Calculated properties

β-Si3N4(0001) with 6.0 NH2 and 6.0 NH per nm², N atom (in C6H19HfN4; bonded to H, N and Hf; accepting an H bond from N) of the adsorbed product of the step N-Hf(NEtMe)3* + N2H4 → N-Hf(NEtMe)2(NHNH2)* + HNEtMe (earlier: Hf(NEtMe)4 binds at N-H and loses NEtMe as HNEtMe), coverage 0.67 per nm² | r2SCAN+rVV10 (remark: the product may have lower forms) | bond length d(N-H) 1.02 angstrom | d_N-N 1.43 angstrom | bond length d(N-Hf) 2.12 angstrom | H-to-acceptor distance in the hydrogen bond received from nitrogen 2.13 angstrom | perpendicular height above the outermost heavy atom of the adsorbate-free substrate 2.2 angstrom